Calculated properties

LAK predicts that Hf2Rh2GaAl (No. 187) (with the lattice vectors of Ti2Rh2GaAl) has a density of electronic states g(E) within roughly 0.2 eV on either side of the Fermi level of 0.434 states/eV per atom.
mBEEF gives Ti2TaAl3 (No. 65) a density of electronic states g(E) within roughly 0.2 eV on either side of the Fermi level of 0.608 states/eV per atom.